Computed values

We ran BLYP+D3 on monoclinic Cl6F2HLa3 (space group Cm) and found that its mixing enthalpy with respect to R3m LaHCl2 and R3m LaFCl2 is -0.587 meV per atom.
We ran vdW-DF2 on La3H2FCl6 (space group Cm) and found that its mixing enthalpy with respect to R3m LaHCl2 and R3m LaFCl2 is 1.039 meV per atom.